Simulation summary

EtSH adsorbed on dried amorphous SiO2, with strained, exposed Si and 1.4 free OH per nm², coverage 0.69 per nm², intact; HSE06-D3//r²SCAN+rVV10 (remark: the same calculation in r2SCAN+rVV10 missed its lab check; one small patch, and a learned potential made the glass; the surface is metastable, as it has a lower form; at best metastable, as a reacted form is lower in r2SCAN+rVV10); E_ads (negative for stable adsorption) -1.06 eV
Heusler ScPd2Sn in Fm-3m, cubic; r²SCAN + Boltzmann transport with electron-phonon scattering (remark: this method missed its lab check on Hall coefficients for a constant mean free path); ordinary Hall coefficient for ω_cτ ≪ 1 at 295 K (R_H < 0 for electrons) 8.73 ×10⁻¹⁰ m³/C; μ_Hall (T = 295 K, e-ph scattering only) 19 cm2/V·s
a free-standing (010) film of 10 cation layers cut from β (C2/m) Ga2O3, indexed on a 12.2 × 3.0 × 5.8 Å cell, with 10 H2O taken up on each face per 69 Å² cell; r²SCAN on r²SCAN+rVV10 geometries (remark: not checked against measurements; some molecules are loosely bound and turn easily; sensitive to the arrangement of H); size of the vacuum-level shift from one face to the other 0.00 eV
polar orthorhombic (Pca21) HfO2 with Ti on 6.25% of the cation sites, (111) film at -1% biaxial strain, one quasi-random Hf30Ti2O64 cell, uniform polarization reversal with oxygen crossing the cation planes, through Pbcm; r²SCAN+rVV10 (remark: this method missed its lab check; real films switch at far lower fields); ideal coercive field from the steepest point of the switching energy profile, forward 16.8 MV/cm; intrinsic coercive field for backward switching, from the steepest slope of the energy path 16.7 MV/cm
wurtzite ZnO in P63mc, vacancy of Zn, charge -2, atom: Zn with 4 O at 1.88 to 2.02 Å, 3.2 Å from the defect; r²SCAN; net Bader charge on Zn in the ground state 1.27 e; Zn Bader charge variation ΔQ with respect to the perfect lattice 0.00 e
TiI4 adsorbed on hydroxylated m-ZrO2(-111), 4.5 bridging OH nm⁻², coverage 0.75 per nm², intact; rev-vdW-DF2//r²SCAN+rVV10 (remark: not checked against measurements; a bond of the surface opens); E_ads (negative for stable adsorption) -2.13 eV
the reaction Ta(CH3)* → Ta* + CH3* on N-terminated ε-TaN(10-11); rev-vdW-DF2 (remark: this method missed its lab check); E_a from the adsorbed reactant 0.98 eV
Ce-doped polar orthorhombic HfO2 (Pca2₁) with Ce on 12.5% of cation sites, stress-free, one quasi-random Hf28Ce4O64 cell, uniform polarization reversal through the tetragonal structure; PBEsol (remark: the same calculation in r2SCAN+rVV10 missed its lab check; real films switch at far lower fields); ideal coercive field from the steepest point of the switching energy profile, forward 13.8 MV/cm; intrinsic coercive field for backward switching, from the steepest slope of the energy path 13.2 MV/cm
amorphous Al2O3 surface with an OH density of 7.2 nm⁻², bis(ethylbenzene)molybdenum adsorbed on a full inhibitor layer of aniline (bound by aniline + OH* → C6H6N* + H2O; 4.5 per nm²), 1.11 nm² cell; transition-state theory on HSE06-D3(BJ)//r²SCAN+rVV10 (remark: not checked against measurements; crowded by its periodic images; one patch of a glass that a learned potential made; the slab has a lower form; with estimated vibrations); Arrhenius activation energy E_a,des for desorption of the intact molecule, T = 250 °C 0.70 eV; base-10 logarithm of the rate constant for desorption of the intact molecule in s⁻¹ at 150 °C 10.0; base-10 logarithm of the rate constant for desorption of the intact molecule in s⁻¹ at 250 °C 11.7; base-10 logarithm of the rate constant for desorption of the intact molecule in s⁻¹ at 350 °C 12.7
loss of O⁻ from SiOF2 on gas-phase electron attachment to leave neutral SiF2; B2GP-PLYP-D3(BJ)//ωB97X-D3(BJ) (remark: not checked against measurements); minimum energy thermochemically required for the reaction at 0 K 3.86 eV
H-occupied O vacancy in amorphous In-Ga oxide with In:Ga = 1:5, charge -1, with H bonded to Ga at 1.77 Å, In at 1.86 Å, and 2.51 Å from the nearest O; r²SCAN (remark: a learned potential made the glass; this method's wavenumbers just missed their lab check); highest hydrogen mode frequency, harmonic 1414 1/cm; q_Bader(H) -0.43 e
InGaZnO4 in P2/m, monoclinic, Ga-site Co (CoGa), with its cations ordered, net spin 4 μB at charge 0 and 3 μB at charge -1; r²SCAN (remark: such barriers missed their lab check, and real ones can be far lower); electron capture barrier E_b (classical, CCD, initial charge state q = 0) 0.11 eV; Marcus electron-capture barrier, q = 0 0.10 eV; activation barrier for capture of a hole at charge -1, Marcus model 0.16 eV
inward H diffusion at stepped Mo(321), 1.8 H atoms/nm², from its most stable site on the surface to that up to 2.15 Å deep; BEEF-vdW on rescaled rev-vdW-DF2 geometries; effective barrier for the overall process, ZPE not included 1.48 eV
H-capped, bilayer-stepped (000-1) surface of the 4H polytype of SiC, band of the Si-H stretch of SiH3 bonded to Si (3 modes per cell) at the reacting site after the step SiH2(g) + H* → SiH3* (at a surface Si atom at a step's edge; with very narrow terraces), 2.6 nm² cell; r²SCAN+rVV10 (remark: the product may have lower forms); mean internuclear distance r of the bonds taking part in the stretch 1.490 Å; bond-projected interatomic force constant in Cartesian coordinates 16.2 eV/Å²
Si vacancy near the pseudomorphic Si0.75Ge0.25/Si(001) interface, 0.7 Å into the Si from interface 1, at a site bonded to 4 Si; HSE06 (remark: one site in one model); net spin polarization N↑ − N↓ in charge state -1 1 μB; smallest Si-Si interatomic distance across the vacant site (charge state -1) 2.72 Å; peak single-atom spin from Hirshfeld population analysis, on Si, in the -1 charge state 0.26 μB
amorphous In-Ga-Zn oxide (In:Ga:Zn = 1:2:1), O atom (bonded to 2 In, 1 Ga and 1 Zn; 3.27 Å from the defect) at interstitial H (charge -1; as a hydroxyl; nearest metals Zn at 2.4 Å, Ga at 2.5 Å, Zn at 2.6 Å, Ga at 2.7 Å and Zn at 2.7 Å); HSE06 on r²SCAN geometries (remark: such values missed their lab check; a learned potential made the glass; it may ionize in a larger cell; metals trap two of the electrons, and in HSE06 such forms are almost never as stable as charge +1; the sign means little, as η is near 1); ¹⁷O quadrupole coupling constant (C_Q) 2.97 MHz
one Rh atom on free-standing monolayer 1H-MoS2 with one S vacancy in the top face, under 6% biaxial tensile strain, at the transition state for passing through; r²SCAN+rVV10; energy cost of deforming the sheet 2.07 eV
bare Ru(0001) surface, reaction Ru(chd)(CO)3 → C9H7O3Ru* + H* (by C-H scission; Ru(chd)(CO)3 = tricarbonyl(1,3-cyclohexadiene)ruthenium) at a full inhibitor layer of acetylacetone (enol) (bound by Hacac → C5H7O2* + ½ H2; 2.5 per nm²), 1.57 nm² cell; optB88-vdW//r²SCAN+rVV10 (remark: not checked against measurements; the inhibitors move aside, over an unknown barrier); transition-state energy referenced to the reactants at infinite separation 0.47 eV; activation energy from the adsorbed state 1.37 eV; shift of the transition-state energy by the inhibitor, inhibited less uninhibited surface, each at its best site 2.60 eV; energy of the adsorbed products relative to the separated reactants 0.10 eV
CH3CCH on CsCl-type RuSi(110) terminated by both Ru and Si; detailed balance with unit sticking on optB88-vdW//rev-vdW-DF2 (remark: the same calculation in rev-vdW-DF2 missed its lab check on binding energies); log10 of the desorption rate constant in s⁻¹ at 200 °C 0.3; log10 of the desorption rate constant in s⁻¹ at 300 °C 3.3; log10 of the desorption rate constant in s⁻¹ at 400 °C 5.4
Si(100)-(2×1):F with F–Si–Si–F dimers, C atom (in C2H4O2; bonded to 3 H and C) of reacted acetic acid (inserted into a surface Si-Si bond), coverage 0.85 per nm²; PBEsol ΔSCF on r²SCAN+rVV10 geometries (remark: not checked against measurements; other products may be lower); C 1s core-electron binding energy shift (ΔCEBE) relative to C bound to 3 H and C in an isolated AcOH molecule -0.58 eV
amorphous 1:3:2 indium-gallium-zinc oxide, O atom (bonded to 1 In and 2 Ga at 1.85 to 2.17 Å), defect-free, quenched sample 1; LAK on r²SCAN geometries (remark: such values missed their lab check; a learned potential made the glass); ¹⁷O quadrupole coupling constant (C_Q) 4.80 MHz
tetragonal (P42/nmc) HfO2 with Be on 3.12% of the cation sites and compensating vacancies on 1.56% of the O sites, clamped to the polar phase's (111) plane at +2% biaxial strain, in its own lowest orientation, one quasi-random Hf31BeO63 cell; PBEsol (remark: the same calculation in r2SCAN+rVV10 missed its lab check; the tetragonal cell is distorted, and is tetragonal only on average); mean static k value at fixed strain 28.8; clamped out-of-plane static dielectric constant, with the fourfold axis tilted about 55° from the normal 25.0; smallest principal component of the clamped static dielectric tensor 21.5; intermediate principal value of the clamped static dielectric tensor 28.7; largest eigenvalue of the static dielectric tensor at fixed strain 36.1
Cl-covered W(110) (5.3 Cl atoms per nm² on the terrace), etch step *WCl4 + *Cl → WCl5(g) (the W is an adatom, and takes Cl from the terrace), 1.13 nm² cell; transition-state theory on r²SCAN+rVV10 (remark: not checked against measurements; a higher saddle may lie on the way; the products lie above the transition state); log10[k(25 °C)/s⁻¹] for crossing the barrier 2.6; log10[k(250 °C)/s⁻¹] for crossing the barrier 6.9; log10[k(600 °C)/s⁻¹] for crossing the barrier 9.2
the gas-phase addition MoOF4 + NH3 → Mo(NH2)(OH)F4; CCSD(T)//ωB97X-D3(BJ) (ωB97X-V for some structures) (remark: not checked against measurements; its basis overbinds saddles with such heavy atoms, so the barrier is probably too low); enthalpy of the singlet transition state relative to the separated reactants at 298 K 154.5 kJ/mol
CH3C(O)CHC(CH2)O adsorbed on Rh(211); rev-vdW-DF2 (remark: this method missed its lab check); formation energy taking CH4(g), H2O(g) and H2(g) as reference states 3.94 eV
amorphous In-Zn mixed oxide with a molar In-to-Zn ratio of 1:3, O atom (bonded to 4 Zn; 2.03 Å from the defect) at interstitial H (charge -1; as a hydroxyl; nearest metals Zn at 2.3 Å, Zn at 2.5 Å, Zn at 2.6 Å, In at 2.7 Å and Zn at 3.0 Å); r²SCAN (remark: not checked against measurements; a learned potential made the glass; it may ionize in a larger cell; metals trap two of the electrons, and in HSE06 such forms are almost never as stable as charge +1; without the cell's charged background, about 0.2 eV higher per unit of positive charge; with the core hole its sign may differ); O 1s binding energy shift in the initial-state approximation, relative to the O mean in the pristine film -0.37 eV; initial-state contribution to the O 1s binding energy shift, referenced to the same atom with no defect present -0.74 eV
A-La2O3, F–Al complex (FO–AlLa), in its lowest form at each charge; r²SCAN (remark: the supercell may bias an open shell's anisotropy; unreliable, as a carrier is only weakly bound; not checked against measurements); lowest principal value of the force dipole tensor at defect charge q = 0 (positive when it dilates the crystal) -8.4 eV; intermediate eigenvalue of the elastic dipole tensor in charge state 0 (positive for lattice expansion) -6.3 eV; largest eigenvalue of the defect force-dipole tensor at charge 0 (positive when the defect expands the lattice) 1.2 eV
MoSi2 in I4/mmm, tetragonal, free-standing (001) slab, 0.78 nm thick,, 6 atomic layers, both faces Si-terminated and cut 1.29 Å above the next Mo layer, with 9.7 Cl atoms/nm² adsorbed in an ordered layer on the top face; PBEsol on rescaled r²SCAN geometries (remark: not checked against measurements; the adsorbed atoms are so close that they probably repel and overlap); adsorption energy per Cl atom relative to ½ Cl2 (negative = bound, no ZPE) -2.06 eV
gas-phase reaction WCl3(OH)3 → WCl3(OH)2 + OH; PBE0-D3(BJ) (remark: not checked against measurements); bond dissociation enthalpy, ΔH_298 287.7 kJ/mol; ΔS_rxn at 298 K and 1 bar 167 J/(mol K)
SrNi2As2 in I4/mmm, tetragonal, r2SCAN structure; LAK; Fermi velocity averaged over the Fermi surface 4.93 ×10⁵ m/s
bare Cu(111) surface, reaction [C4H9S]* + MoO2Cl2 → Cl* + [C4H9S]MoO2Cl at a full inhibitor layer of butanethiol (bound by BuSH → C4H9S* + ½ H2; 6.1 per nm²), 1.48 nm² cell, gas at 10 Pa; transition-state theory on r²SCAN+rVV10 (remark: not checked against measurements; a lower path may exist; from a constrained structure, not a true saddle; with estimated vibrations); lg(r_net / s⁻¹) per site, competing pathways excluded, T = 250 °C -14.1; lg(r_net / s⁻¹) per site, competing pathways excluded, T = 400 °C -11.1; lg(r_net / s⁻¹) per site, competing pathways excluded, T = 550 °C -9.1
polar dissociation of an isolated SnCl2(CO) molecule to SnCl(CO)⁺ and Cl⁻ by electron impact; ωB97M-V//ωB97X-D3(BJ) (remark: not checked against measurements); minimum energy thermochemically required for the reaction at 0 K 7.20 eV